Computed values

formula & system & theory & remark & log10(rate on oxidised W / rate on SiO$_{2}$) at 150 °C & log10(rate on oxidised W / rate on SiO$_{2}$) at 250 °C \\
\hline
a-WO$_{3}$ (4.1 OH/nm², model of W native oxide) vs. a-SiO$_{2}$ (4.1 OH/nm²) & initial uptake of HfCl4 after the inhibitor bis(dimethylamino)dimethylsilane (100 Pa; a layer with a one-molecule gap in each cell wherever it stays), precursor pressure at the surface 10 Pa & transition-state theory on rev-vdW-DF2//r2SCAN+rVV10 (no better than guessing on published processes) & this method missed its lab check on sticking probabilities; first steps on ideal surfaces, not a film's selectivity; one patch of a glass that a learned potential made; the slab has a lower form; this approach missed its lab check on selectivity; uptake on SiO2 may be too high; uptake on oxidised W may be too high & 2.3 & 2.8 \\